First-principles data

According to r2SCAN+rVV10, MgBe<sub>2</sub>Te<sub>3</sub> (Cc) has an occupation n_5s per Te atom of 1.6, an occupied Te 5s band centre relative to the VBM of -10.78 eV, an occupation n_5p per Te atom of 4.5 and an occupied Te 5p band centre relative to the VBM of -2.30 eV.
According to r2SCAN+U, Li2USnCl8 (P-1) has an occupation n_3p per Cl atom of 5.4 and an occupied Cl 3p band centre relative to the VBM of -2.53 eV.